transition-state theory on rev-vdW-DF2//r2SCAN+rVV10 run on otherwise H-covered Si(001)-2×1, reaction SiH3CH3(g) → SiH2CH3* + H* (dissociative adsorption) at neighbouring atoms of two dimers in one row (bare Si and bare Si), 2.36 nm² cell (remark: r2SCAN+rVV10 missed its lab check on barriers) finished: log10 of the rate of crossing the barrier in s⁻¹ (from the gas at 1 Torr, per free site, 400 °C) = 4.6, log10 of the rate of crossing the barrier in s⁻¹ (from the gas at 1 Torr, per free site, 600 °C) = 4.1, log10 of the rate of crossing the barrier in s⁻¹ (from the gas at 1 Torr, per free site, 800 °C) = 3.8, log10 of the rate of crossing the barrier in s⁻¹ (from the gas at 1 Torr, per free site, 1000 °C) = 3.7, log10 of the rate constant of crossing the barrier in s⁻¹ (from the adsorbed state, 400 °C) = 11.8, log10 of the rate constant of crossing the barrier in s⁻¹ (from the adsorbed state, 600 °C) = 11.9
transition-state theory on r2SCAN+rVV10 run on Ge(100)(2×1) with two H atoms per dimer (one on each Ge), etch step (*Ge)2(*GeH)GeF + H2O(g) → (*Ge)2GeF(OH) + *GeH2 (H2O breaking the Ge-Ge dimer bond), periodic slab with a lateral area of 1.28 nm² (remark: this method missed its lab check on barriers) finished: log10 of the rate of crossing the barrier in s⁻¹ (from the gas at 1 Torr, per free site, 25 °C) = -9.5, log10 of the rate of crossing the barrier in s⁻¹ (from the gas at 1 Torr, per free site, 250 °C) = -4.4, log10 of the rate of crossing the barrier in s⁻¹ (from the gas at 1 Torr, per free site, 600 °C) = -1.6, log10 of the rate constant of crossing the barrier in s⁻¹ (from the adsorbed state, 25 °C) = -5.8, log10 of the rate constant of crossing the barrier in s⁻¹ (from the adsorbed state, 250 °C) = 1.6, log10 of the rate constant of crossing the barrier in s⁻¹ (from the adsorbed state, 600 °C) = 5.5
transition-state theory on HSE06-D3(BJ)//r2SCAN+rVV10 with a CCSD(T) cluster correction run on α-quartz SiO2(0001) slab terminated with 9.7 fluorine atoms per nm², etch step (*O)SiF3 + HF(g) → *OH + SiF4(g) (HF breaking the last Si-O back bond; once the site has reacted with 1 HF), periodic slab with a lateral area of 1.44 nm² (remark: r2SCAN+rVV10 missed its lab check on barriers) finished: log10 of the rate of crossing the barrier in s⁻¹ (from the gas at 1 Torr, per free site, 25 °C) = -16.5, log10 of the rate of crossing the barrier in s⁻¹ (from the gas at 1 Torr, per free site, 250 °C) = -8.7, log10 of the rate of crossing the barrier in s⁻¹ (from the gas at 1 Torr, per free site, 600 °C) = -4.4, log10 of the rate constant of crossing the barrier in s⁻¹ (from the adsorbed state, 25 °C) = -10.6, log10 of the rate constant of crossing the barrier in s⁻¹ (from the adsorbed state, 250 °C) = -1.4
transition-state theory on RPBE//r2SCAN+rVV10 run on β-phase Si3N4(0001) with mixed surface termination, 6.0 NH2 plus 6.0 NH per nm², etch step (*N)Si(OH)3 + HCOOH(g) → *NH + Si(OCHO)(OH)3(g) (HCOOH breaking the last Si-N back bond; once the site has reacted with 2 H2O), lateral cell area of 1.50 nm² (remark: r2SCAN+rVV10 missed its lab check on barriers) finished: log10 of the rate of crossing the barrier in s⁻¹ (from the gas at 1 Torr, per free site, 250 °C) = -13.6, log10 of the rate of crossing the barrier in s⁻¹ (from the gas at 1 Torr, per free site, 600 °C) = -8.1, log10 of the rate constant of crossing the barrier in s⁻¹ (from the adsorbed state, 25 °C) = -17.8, log10 of the rate constant of crossing the barrier in s⁻¹ (from the adsorbed state, 250 °C) = -5.0, log10 of the rate constant of crossing the barrier in s⁻¹ (from the adsorbed state, 600 °C) = 1.9
transition-state theory on HSE06-D3(BJ)//r2SCAN+rVV10 run on otherwise H-passivated 4H-SiC(11-20), reaction SiCl4(g) → SiCl3* + Cl* (dissociative adsorption; SiCl3 goes to the C atom and Cl to the Si atom) at two bonded surface atoms (bare Si and bare C), 1.07 nm² slab cell (remark: r2SCAN+rVV10 missed its lab check on barriers) finished: log10 of the rate of crossing the barrier in s⁻¹ (from the gas at 1 Torr, per free site, 1100 °C) = 1.9, log10 of the rate of crossing the barrier in s⁻¹ (from the gas at 1 Torr, per free site, 1350 °C) = 1.9, log10 of the rate of crossing the barrier in s⁻¹ (from the gas at 1 Torr, per free site, 1600 °C) = 2.0, log10 of the rate constant of crossing the barrier in s⁻¹ (from the adsorbed state, 1100 °C) = 10.1, log10 of the rate constant of crossing the barrier in s⁻¹ (from the adsorbed state, 1350 °C) = 10.3, log10 of the rate constant of crossing the barrier in s⁻¹ (from the adsorbed state, 1600 °C) = 10.5
transition-state theory on r2SCAN+rVV10 run on H-terminated Si(001)-(2×1) with a subsurface Ge neighbour (one atom, just below the reaction site), reaction Si3H8(g) + H* → SiH3* + Si2H6(g) (exchange with a surface group; the molecule's Si atom gives one of its own H atoms to the leaving group, and takes the surface's) at a surface Si atom, 2.36 nm² slab cell (remark: not checked against measurements; a higher saddle may lie on the way; a lower path may exist) finished: log10 of the rate of crossing the barrier in s⁻¹ (from the gas at 1 Torr, per free site, 400 °C) = -10.3, log10 of the rate of crossing the barrier in s⁻¹ (from the gas at 1 Torr, per free site, 600 °C) = -7.6, log10 of the rate of crossing the barrier in s⁻¹ (from the gas at 1 Torr, per free site, 800 °C) = -5.9, log10 of the rate of crossing the barrier in s⁻¹ (from the gas at 1 Torr, per free site, 1000 °C) = -4.7, log10 of the rate constant of crossing the barrier in s⁻¹ (from the adsorbed state, 400 °C) = -1.3, log10 of the rate constant of crossing the barrier in s⁻¹ (from the adsorbed state, 600 °C) = 1.9
transition-state theory on r2SCAN+rVV10 run on α-AlF3(01-12) with an added AlF3 monomer, ligand transfer F* + BCl3 → Cl* + BFCl2, which hands Cl to the added Al atom (originally bonded to 5 F), lateral cell area of 1.92 nm² (remark: this method missed its lab check on barriers; a higher saddle may lie on the way; much of the barrier may be the way back from a partly reacted state; the barrier may be largely the molecule's release from another site) finished: log10 of the rate of crossing the barrier in s⁻¹ (from the gas at 1 Torr, per free site, 150 °C) = -1.7, log10 of the rate of crossing the barrier in s⁻¹ (from the gas at 1 Torr, per free site, 250 °C) = -1.1, log10 of the rate of crossing the barrier in s⁻¹ (from the gas at 1 Torr, per free site, 350 °C) = -0.8, log10 of the rate constant of crossing the barrier in s⁻¹ (from the adsorbed state, 150 °C) = -1.2, log10 of the rate constant of crossing the barrier in s⁻¹ (from the adsorbed state, 250 °C) = 1.6, log10 of the rate constant of crossing the barrier in s⁻¹ (from the adsorbed state, 350 °C) = 3.4
transition-state theory on r2SCAN+rVV10 run on hydroxylated (110) face of rutile SnO2 with 4.7 terminal OH and 4.7 bridging OH per nm², reaction O-GaMe2* + H2O → O-GaMe(OH)* + CH4 (co-reactant's ligand exchange; following O-H* + GaMe3 → O-GaMe2* + CH4; the grafted Ga is bonded to one O and one OH of the surface), 1.29 nm² slab cell (remark: this method missed its lab check on barriers; sensitive to the slab's thickness) finished: log10 of the rate of crossing the barrier in s⁻¹ (from the gas at 1 Torr, per free site, 100 °C) = -2.8, log10 of the rate of crossing the barrier in s⁻¹ (from the gas at 1 Torr, per free site, 200 °C) = -1.6, log10 of the rate of crossing the barrier in s⁻¹ (from the gas at 1 Torr, per free site, 300 °C) = -0.8, log10 of the rate of crossing the barrier in s⁻¹ (from the gas at 1 Torr, per free site, 400 °C) = -0.2, log10 of the rate constant of crossing the barrier in s⁻¹ (from the adsorbed state, 100 °C) = -2.4, log10 of the rate constant of crossing the barrier in s⁻¹ (from the adsorbed state, 200 °C) = 0.9
transition-state theory on RPBE//r2SCAN+rVV10 run on bare silicon (001) wafer surface, 2×1 reconstructed, reaction SiH2Cl2(g) → SiHCl2* + H* (dissociative adsorption; SiHCl2 goes to the Si atom and H to the Ga atom) at the two atoms of one dimer (bare Si and bare Ga), 2.36 nm² slab cell (remark: r2SCAN+rVV10 missed its lab check on barriers) finished: log10 of the rate of crossing the barrier in s⁻¹ (from the gas at 1 Torr, per free site, 400 °C) = -4.8, log10 of the rate of crossing the barrier in s⁻¹ (from the gas at 1 Torr, per free site, 600 °C) = -3.4, log10 of the rate of crossing the barrier in s⁻¹ (from the gas at 1 Torr, per free site, 800 °C) = -2.5, log10 of the rate of crossing the barrier in s⁻¹ (from the gas at 1 Torr, per free site, 1000 °C) = -1.8
transition-state theory on RPBE//r2SCAN+rVV10 run on clean GaN(0001)-2×2 with Ga adatoms, reaction SiH4(g) → SiH3* + H* (dissociative adsorption; SiH3 goes to the Ga adatom and H to the Ga rest atom) at an adatom and the nearest rest atom (bare Ga and bare Ga), 1.05 nm² cell (remark: r2SCAN+rVV10 missed its lab check on barriers; other bonds change too) finished: log10 of the rate of crossing the barrier in s⁻¹ (from the gas at 1 Torr, per free site, 700 °C) = 0.6, log10 of the rate of crossing the barrier in s⁻¹ (from the gas at 1 Torr, per free site, 900 °C) = 1.1, log10 of the rate of crossing the barrier in s⁻¹ (from the gas at 1 Torr, per free site, 1100 °C) = 1.4
transition-state theory on rev-vdW-DF2//r2SCAN+rVV10 run on otherwise clean GaAs(001)-c(4×4)α, reaction AsH3(g) + CH3* → AsH2* + CH4(g) (exchange with a surface group; the molecule's H atom bonds to the surface group's C atom, and the rest of the molecule stays on the surface) at a surface Ga atom, a neighbouring As bears H, the dimer is the middle one of its block, 1.28 nm² cell (remark: not checked against measurements) finished: log10 of the rate of crossing the barrier in s⁻¹ (from the gas at 1 Torr, per free site, 400 °C) = -4.9, log10 of the rate of crossing the barrier in s⁻¹ (from the gas at 1 Torr, per free site, 550 °C) = -3.6, log10 of the rate of crossing the barrier in s⁻¹ (from the gas at 1 Torr, per free site, 700 °C) = -2.7, log10 of the rate constant of crossing the barrier in s⁻¹ (from the adsorbed state, 400 °C) = 2.4, log10 of the rate constant of crossing the barrier in s⁻¹ (from the adsorbed state, 550 °C) = 4.1, log10 of the rate constant of crossing the barrier in s⁻¹ (from the adsorbed state, 700 °C) = 5.4
transition-state theory on ωB97M-V//r2SCAN+rVV10 run on bare (001) surface of monoclinic HfO2, etch step *HfCl + HCl(g) → *HfCl-Cl + H (on 1 O) (HCl splitting its H-Cl bond; once the site has reacted with 1 HCl), lateral cell area of 1.06 nm² (remark: not checked against measurements; the surface is metastable, as it has a lower form) finished: log10 of the rate of crossing the barrier in s⁻¹ (from the gas at 1 Torr, per free site, 250 °C) = 4.0, log10 of the rate of crossing the barrier in s⁻¹ (from the gas at 1 Torr, per free site, 600 °C) = 3.4, log10 of the rate constant of crossing the barrier in s⁻¹ (from the adsorbed state, 25 °C) = 10.3, log10 of the rate constant of crossing the barrier in s⁻¹ (from the adsorbed state, 250 °C) = 10.9, log10 of the rate constant of crossing the barrier in s⁻¹ (from the adsorbed state, 600 °C) = 11.3
transition-state theory on rev-vdW-DF2//r2SCAN+rVV10 run on pristine (10-10) facet of hexagonal wurtzite ZnO, etch step CF4(g) → CF3 (on 1 O) + F (on 2 Zn) (CF4 breaking its C-F bond), periodic slab with a lateral area of 1.34 nm² (remark: not checked against measurements) finished: log10 of the rate of crossing the barrier in s⁻¹ (from the gas at 1 Torr, per free site, 25 °C) = -28.6, log10 of the rate of crossing the barrier in s⁻¹ (from the gas at 1 Torr, per free site, 250 °C) = -15.4, log10 of the rate of crossing the barrier in s⁻¹ (from the gas at 1 Torr, per free site, 600 °C) = -8.1, log10 of the rate constant of crossing the barrier in s⁻¹ (from the adsorbed state, 25 °C) = -21.4, log10 of the rate constant of crossing the barrier in s⁻¹ (from the adsorbed state, 250 °C) = -7.1